Simulation summary

With r2SCAN+rVV10, we obtain for tetragonal Ca4Sb2S in #122 a computed least direct gap of 1.47 eV.
Calculations on trigonal Ca2H2O in #164 with a calculation of effective masses (r2SCAN on HSE06's structure, without spin-orbit coupling) yield a holes' distance to the next band at their edge of 2.13 eV.
With r²SCAN, we obtain for trigonal GeRe2O6 in #162 a bulk modulus of 294 GPa.
Calculations on the (11-20) surface of Y3ZrO6 in R-3 with r²SCAN (remark: perhaps lowered by a distortion) yield a surface energy of 1.05 J/m².
Calculations on orthorhombic KBa5Hf5NbO18 in #47 with r²SCAN yield an electronic permittivity of 4.42, a lowest optical vibration of 69 cm⁻¹ and a highest vibration at Γ, with the longitudinal shift of 825 cm⁻¹.
Calculations on a (10-17)-oriented rhombohedral SrErS2 surface in #166 with r²SCAN yield a surface energy of 0.75 J/m².
Calculations on a (102)-oriented orthorhombic Y3NiRh2 surface in #62 (spin-restricted) with r²SCAN yield a surface energy of 1.28 J/m².
Calculations on tetragonal Mg3Mo5Rh4 in #123 with r²SCAN yield a density of 8.81 g/cm³, an energy above competing phases of 61 meV/atom, a cohesive energy of 4.83 eV/atom and a states at Fermi level of 0.60 per eV per atom.
With phonons at Γ and the response to a field (r2SCAN), we obtain for cubic TaCu3Po4 in #215 (temperature: 600, bands: hse06, carriers: electrons, doping: 19) a static permittivity, as AMSET was given it of 10.5 and a polar phonon's effective energy of 9 meV.
With AMSET without the carriers' screening of phonons (r2SCAN's bands fitted to HSE06's, with spin-orbit coupling), we obtain for BiCd2SbI4 in P2/m (temperature: 600, bands: hse06, carriers: electrons, doping: 19) a Seebeck coefficient with 10¹⁹ electrons per cm³ at 600 K by AMSET of -383 μV/K, a peak power factor with electrons at 600 K by AMSET of 9.3 μW/(cm K²), a peak power factor with electrons at 600 K by AMSET along the best axis of 13.7 μW/(cm K²), a ratio of the best axis's peak power factor with electrons at 600 K by AMSET to the worst axis's at that doping of 8.5 and a peak figure of merit with electrons at 600 K for an assumed lattice of 0.41.
With r2SCAN+rVV10, from the optical spectrum, we obtain for hexagonal PrNdTe2 in #186 a plasma energy of the free electrons of 2.48 eV.
Calculations on monoclinic Be2SiO4 (beryllium silicate) in #7 (temperature: 300) with r²SCAN yield a lattice thermal conductivity in its best direction at 300 K by the Boltzmann equation in r2SCAN of 95.80 W/(m K), a mean lattice thermal conductivity with one isotope of each element at 300 K by the Boltzmann equation in r2SCAN of 78.10 W/(m K), a share of the heat-carrying phonons' scattering that is by four-phonon collisions at 300 K by the Boltzmann equation in r2SCAN of 1.6 %, a free path beyond which half of the heat is carried at 300 K by the Boltzmann equation in r2SCAN of 150.6 nm, a lattice thermal conductivity along a at 300 K by the Boltzmann equation in r2SCAN of 76.20 W/(m K) and a lattice thermal conductivity along b at 300 K by the Boltzmann equation in r2SCAN of 60.34 W/(m K).
Calculations on trigonal Pt3TeSe2 in #164 with rev-vdW-DF2 yield a volume of 20.9 Å³ per atom.
Calculations on cubic Ag4Hf3S8 in #198 with r²SCAN yield a volume of 21.8 Å³ per atom.
With r²SCAN, we obtain for tetragonal BeAl2SiO6 in #137 a bulk modulus of 220 GPa.
With r²SCAN, we obtain for tetragonal AlAsO4 (aluminum arsenate) in #109 (temperature: 300, grain: 20) a lattice thermal conductivity along c at 300 K by the Boltzmann equation in r2SCAN of 31.23 W/(m K).
With r2SCAN+U, we obtain for HoCu3CrTi3O12 in R-3 a shear modulus of 124 GPa and a Young's modulus of 316 GPa.
Calculations on ZnBeO2 in Pna21 with r²SCAN yield a density of 4.92 g/cm³, an energy above competing phases of 38 meV/atom and a cohesive energy of 5.01 eV/atom.
Calculations on a (10-10)-oriented hexagonal TlMo3Te3 surface in #176 with r2SCAN+rVV10 yield a work function of 3.83 eV.
Calculations on orthorhombic Mg2HgTe3 in #36 (temperature: 300) with Boltzmann equation in PET-MAD, on a structure that the potential relaxed and DFT didn't yield a share of the lattice thermal conductivity that is tunnelling between modes at 300 K by the Boltzmann equation in a learned potential of 5.26 %, a share of the heat-carrying phonons' scattering that is by four-phonon collisions at 300 K by the Boltzmann equation in a learned potential of 21.5 %, a free path beyond which half of the heat is carried at 300 K by the Boltzmann equation in a learned potential of 79.1 nm, a lattice thermal conductivity along a at 300 K by the Boltzmann equation in a learned potential of 1.11 W/(m K), a lattice thermal conductivity along b at 300 K by the Boltzmann equation in a learned potential of 1.33 W/(m K) and a lattice thermal conductivity along c at 300 K by the Boltzmann equation in a learned potential of 1.72 W/(m K).
Calculations on monoclinic Li2CuO3 in #12 with r2SCAN+U yield an energy of formation of -1.28 eV per atom.
Calculations on In2BiTe in P4/mmm (spin-orbit: if heavy) with Eliashberg theory (on r2SCAN's linear response, with PBEsol's spin-orbit correction) yield a superconducting temperature by isotropic Eliashberg theory of 3.4 K, a superconducting temperature by anisotropic Eliashberg theory in r2SCAN, with any correction for spin-orbit coupling of 3.5 K, an electron-phonon coupling λ of 0.85, a logarithmic mean energy of the phonons that couple in r2SCAN, with any correction for spin-orbit coupling of 7.0 meV, a Sommerfeld coefficient γ in r2SCAN, with any correction for spin-orbit coupling of 7.47 mJ/(mol K²) and a London penetration depth without defects in r2SCAN, with any correction for spin-orbit coupling of 48 nm.
With r2SCAN+rVV10, we obtain for monoclinic PbSe4 in #4 a net moment of 0.00 μB per atom.
Calculations on tetragonal Cs2LuGaO4 in #82 with r2SCANh, of the electrons alone, at long wavelengths yield a birefringence of 0.022 and a refractive index of 1.760.